First-principles data

Task: estimate the DFT (PBEsol) result for Pb2HfNbO6 (space group P4/mmm, #123).
Answer: volume 14 Å³ per atom

Q: What does SevenNet-l3i5 (machine-learned potential) give for LaScTa2O8 (space group P2)?
A: The volume is 13 Å³ per atom.

Task: estimate the PET-OMAD-S (machine-learned potential) result for Hf4C3N (space group Pm-3m).
Answer: bulk modulus 240 GPa

Task: estimate the PET-MAD-S 1.6 (machine-learned potential) result for Ga4TeSe3 (space group P-3m1, #164) (ordering with P-3m1 symmetry, 0% of pairs unlike) (remark: doubtful: it includes the strain energy of another functional's geometry).
Answer: energy relative to the P3m1 order 1.892 meV/atom